| Compound | Symmetry | Case | Functional | Remark | Result |
|---|---|---|---|---|---|
| MgLu | - | (11-20)-oriented film, ~10 Å thick, outermost Lu replaced by Sc | DFT-PBEsol | - | ⟨dNN⟩ 3.143 Å; thickness excluding van der Waals radii 8.049 Å; nearest-neighbor distance between a substituted site and the rest of the film 3.094 Å |
| orthorhombic Mo3FeCo2B3 | No. 38 | - | MACE-MPA-0 (machine-learned potential) | - | average volume per atom 10.2 A^3/atom |
| Nb2MoSi6 | C222 | neutral Mo vacancy, 36-atom cell, from the pure elements | optB88-vdW | doubtful: it includes the strain energy of another functional's geometry | E_form 3.01 eV |
| rhombohedral TiHfCN(11-20) surface | No. 160 | t_film = 6.3 Å | DFT-PBEsol | - | WF 3.14 eV |
| rhombohedral ordered Cd0.75Zn0.25Te0.25S0.75 | No. 160 | - | DFT-PBEsol | - | calculated density 5.114 g cm⁻³; ⟨dNN⟩ 2.452 Å; cell parameter a 8.277 Å; length of lattice vector c 10.28 Å; mean Te–neighbor distance (4 nearest neighbors) 2.699 Å; mean S–neighbor distance (4 nearest neighbors) 2.503 Å |
| tetragonal ordered CdS0.5Se0.5 | No. 115 | - | DFT-PBEsol | - | cell parameter a 4.215 Å; length of lattice vector c 5.960 Å |
| GeSi2N4 | P21/m | (010) surface, 7.4 Å film | DFT-PBEsol | - | surface energy per unit area 2.59 J/m2 |
| CdMg4O5 | Cm | - | PBE+D4 | doubtful: it includes the strain energy of another functional's geometry | ΔHf -2.38 eV/atom |
| CdFeCl4 | C2/m | sheet, 2 layers | rev-vdW-DF2 | - | cleaving energy 0.22 J/m2 |
| rhombohedral ordered Cd0.5Zn0.5Sn0.5Ge0.5O3 | No. 146 | - | PBE+D3(BJ) | doubtful: it includes the strain energy of another functional's geometry | ΔH_mix relative to CdZnSn2O6 (R3) and CdZnGe2O6 (R3) 14.47 meV atom⁻¹ |
| trigonal HfZrTiN3 | No. 156 | C dopant on a N site (C_N) (next to 3 Ti and 3 Zr), sublattice concentration 1/12 | DFT-PBEsol | - | cell parameter a 3.146 Å; length of lattice vector c 7.645 Å; average of the 6 shortest interatomic distances from the doping site 2.181 Å; per-atom volume change ΔV/V0 0.692 % |
| monoclinic ordered W0.5Mo0.5Te2 | No. 8 | - | DFT (LDA) | doubtful: it includes the strain energy of another functional's geometry | ΔHf -0.18 eV/atom |
| monoclinic ordered Hf0.5Ti0.5VO4 | No. 8 | - | DFT-PBE | - | average volume per atom 12.3 A^3/atom |
| rhombohedral InTe (indium monotelluride) | No. 160 | 2D sheet, number of layers: 1 | PET-OMat-S+D3(BJ) (machine-learned potential) | - | cleaving energy 0.31 J/m2 |
| orthorhombic SnSeS(1 1 0) surface | No. 74 | t_film = 13.5 Å | PBE+D3(BJ) | - | electron affinity χ 5.35 eV |
| trigonal ordered GaTe0.5Se0.5 | No. 156 | neutral Cu interstitial defect (Cu_i), supercell size: 48 atoms | PBE+D3(BJ) | - | maximum host-atom displacement Δr_max 0.178 Å |
| tetragonal Hf2Ni2Al | No. 127 | - | DFT-PBE | - | cell parameter a 6.984 Å; length of lattice vector c 3.299 Å; calculated density 10.35 g cm⁻³; ⟨dNN⟩ 2.594 Å; minimum atomic pair distance r_min 2.521 Å |
| MgZn4S5 | R3m | (11-20) surface, 5.8 Å film | DFT-PBE | - | ⟨dNN⟩ 2.305 Å; distance between the top and bottom atomic planes of the slab 4.262 Å; minimum atomic pair distance r_min 2.258 Å |
| Co2RuAl3 | P-3m1 | - | AM05 | - | density of states within about 0.4 eV of the Fermi energy 0.355 states/eV per atom; ΔH_mix relative to RuAl (Pm-3m) and CoAl (Pm-3m) -11.96 meV atom⁻¹ |
| Ti2TaNi2Al11 | P4mm | neutral Al vacancy (site 7 of 7), 32-atom cell | DFT-PBE | - | average outward displacement of the defect's nearest neighbors -0.087 Å; maximum host-atom displacement Δr_max 0.149 Å |
| NaLiTaNbO6 | R3 | - | DFT-r2SCAN | - | average volume per atom 11.3 A^3/atom |
| orthorhombic ordered NbAs0.5P0.5(1 0 0) surface | No. 25 | t_film = 11.8 Å | optB88-vdW | doubtful: it includes the strain energy of another functional's geometry | surface energy per unit area 2.41 J/m2 |
| monoclinic WMo2ReS8 | No. 6 | - | DFT-PBEsol | doubtful: it includes the strain energy of another functional's geometry | ΔHf -0.84 eV/atom |
| orthorhombic Mg3ZnSO3 | No. 38 | - | mBJ | - | electron effective mass m* 0.37 m₀ |